Calculated properties

Within r2SCAN meta-GGA, an O atom (bonded to 2 In and 1 Ga; 3.88 Å from the defect) at an O vacancy (charge +2; the missing O was bonded to 2 Ga and 1 Zn; nearest metals Ga at 1.9 Å, Zn at 1.9 Å, Ga at 2.0 Å, Zn at 3.2 Å and Zn at 3.3 Å) in a-InGaZnO$_4$ (cooling rate 3 K/ps) (remark: such values missed their lab check; a learned potential made the glass) is found to have a nuclear quadrupole coupling constant C_Q of ¹⁷O of 5.38 MHz and a quadrupolar asymmetry parameter η$_Q$ of 0.66.